DFT results

Crystal	System	Functional	Remark	Minimum bond length from adsorbed-species oxygen to surface iridium [Å]	O–H bond length in the adsorbate [Å]
OH adsorbed on Ir(111) precovered with 1.9 hfac per nm²	1.61 nm² cell, hfac: hexafluoroacetylacetonate	rev-vdW-DF2	the layer rearranges into a higher form than its reference, and a lower one may exist	1.97	0.98